Crystal	Symmetry	Case	Method	Remark	Result
HfTiSe2Te2	Cm	-	DFT (LDA)	-	density of states within about 0.2 eV of the Fermi level 0.276 states/eV per atom
Ag5 Cu3	I4mm, no. 107	-	HSE03	-	density of states within about 0.2 eV of the Fermi level 0.219 states/eV per atom
Fe2 Mn1 Ni1	P4/mmm, no. 123	+1.6% biaxial strain in the (001) plane	vdW-DF-cx	doubtful	density of states within about 0.2 eV of the Fermi level 1.078 states/eV per atom; mean Fermi velocity 3.009 10⁵ m/s; spin polarisation near the Fermi level 10.43 %; largest spin moment on one atom 1.877 μB
NiAgAl4	P4/mmm	-	DFT-r2SCAN	-	density of states within about 0.2 eV of the Fermi level 0.347 states/eV per atom
Al1 Co4 Ti2 Zn1	P4/mmm, no. 123	-	SCAN	-	density of states within about 0.2 eV of the Fermi level 0.499 states/eV per atom
ZrMnSb	P4/nmm	-	r2SCAN+rVV10	-	density of states within about 0.2 eV of the Fermi level 0.564 states/eV per atom
Bi1 Ce1 O1 Ru1	P4/nmm, no. 129	-	r2SCAN+SOC	-	density of states within about 0.2 eV of the Fermi level 1.306 states/eV per atom; largest spin moment on one atom 0.815 μB; largest orbital moment on one atom, in size 0.255 μB
HgTe	P63/mmc	at 4 GPa	vdW-DF2	doubtful	density of states within about 0.2 eV of the Fermi level 0.523 states/eV per atom
Cu2 Pb1 Zr1	P6₃/mmc, no. 194	-	DFT-HSE06	-	density of states within about 0.2 eV of the Fermi level 0.135 states/eV per atom
Co2 Fe2 Ga2 Ni1 Pt1	P-4m2, no. 115	-	AM05+SOC	-	density of states within about 0.2 eV of the Fermi level 0.673 states/eV per atom; largest spin moment on one atom 2.704 μB; largest orbital moment on one atom, in size 0.068 μB
Al1 Cu4 Pt2	R3m, no. 160	on the lattice of Ni2Cu4Al	DFT-PBEsol	-	density of states within about 0.2 eV of the Fermi level 0.333 states/eV per atom
Al1 Au2 Ca2 Ga3	Cm, no. 8	+2.4% uniaxial strain along [100]	DFT-PBEsol	-	density of states within about 0.2 eV of the Fermi level 0.300 states/eV per atom; energy relative to the unstrained cell 3.798 meV/atom; uniaxial stress, positive in tension 2.700 GPa